Computed values

InGaZnO₄ in the amorphous phase, Ga atom (bonded to 4 O at 1.81 to 1.92 Å), defect-free, quenched sample 2 by DFT-r2SCAN (remark: such values missed their lab check; a learned potential made the glass) → ⁷¹Ga quadrupolar coupling constant C_Q -16.4 MHz, quadrupole asymmetry parameter η 0.78
α-cristobalite SiO₂(101) with 4.9 Q³ silanols/nm², C atom (in C6H6N; bonded to H and 2 C; one of 5 alike) of the adsorbed product of the step OH* + aniline → NHPh* + H2O, coverage 0.61 per nm² by r2SCAN+rVV10 (remark: the product may have lower forms) → d_C-H 1.09 Å, lower end of the C–C bond-length range 1.39 Å, largest bond length d(C–C) 1.40 Å, height above the topmost non-hydrogen atom of the adsorbate-free surface 1.4 Å